Calculated properties

- O<sub>7</sub>Pt<sub>2</sub>Sc<sub>2</sub> [C2/c], (1 0 0)-oriented surface: r2SCAN valence band maximum below the vacuum level 5.47 eV
- BBeCN<sub>3</sub> [C222<sub>1</sub>], (3 1 0)-oriented surface: r2SCAN valence band maximum below the vacuum level 6.36 eV
- CsCuSSe<sub>2</sub>Zr [Cmcm], (0 1 0)-oriented surface: r2SCAN valence band maximum below the vacuum level 1.74 eV
- K2TlBiSe3 [P213], (100) surface: r²SCAN+rVV10 valence band maximum below the vacuum level 4.26 eV